Compound, System, Method, Remark, k_B T² d ln k_fwd/dT at 250 °C [eV], log10 of the forward rate constant in s⁻¹ at 250 °C, "lg(k_rev/s⁻¹), T = 250 °C", Arrhenius activation energy for desorption of the gaseous product at 250 °C [eV], log10 of the first-order rate constant for desorption of the gaseous product in s⁻¹ at 250 °C
amorphous HfO2 with 6.7 OH/nm², "reaction C7H18NO3Si* + H* → C7H19NO3Si at a full inhibitor layer of (3-aminopropyl)triethoxysilane (bound by APTES + H* → SiC7H18NO2* + C2H6O; 1.7 per nm²), in-plane cell area 1.19 nm²", transition-state theory on ωB97M-V//r2SCAN+rVV10, r2SCAN+rVV10 missed its lab check on layers' densities and losses; one patch of a glass that a learned potential made; the reference surface relaxed to a lower form, 1.39, -0.1, 11.9, 2.95, -6.0